First-principles data

## amorphous InGaZnO4 (cooled at 3 K/ps), O atom (bonded to 1 In, 1 Ga and 2 Zn; 2.57 Å from the defect) at interstitial H (charge -1; as H on metal; nearest metals Zn at 1.8 Å, Zn at 2.0 Å, Ga at 2.0 Å, Ga at 2.8 Å and Zn at 3.1 Å)
LAK on r²SCAN geometries results
remark: such values missed their lab check; a learned potential made the glass; usually not the lowest form at this charge
C_Q (e²qQ/h) of ¹⁷O: -1.54 MHz